DFT results

Crystal, Space group, System, Theory, Theoretical widest gap near the Fermi level [eV], Theoretical gap between filled and empty levels [eV]
lithium potassium sulfate, "P6₃, No. 173", "Cl replacing O (2-fold site), 1 out of 24", DFT (PBEsol), 2.885, 0.824